Simulation summary

With PBEsol, we obtain for ordered Si₀.₅Ge₀.₅ (space group R-3m) (+3% biaxial strain in the (11-20) plane) a cell volume per atom of 22 Å³ per atom.
With EAM (force field), we obtain for Ni2CuAl3 (space group Cmmm) (at 10 GPa) a lowest zone-center optical phonon frequency (negative if imaginary) of 55.99 cm^-1.
With r2SCAN+D3(BJ), we obtain for Hf₂ZrSnSe₈ (hafnium zirconium tin selenide) (space group P3m1) a cell volume per atom of 26 Å³ per atom.
Calculations on CaLuZn intermetallic (space group I4mm) with HSE06 yield a Debye temperature from elastic constants of 249.0 K.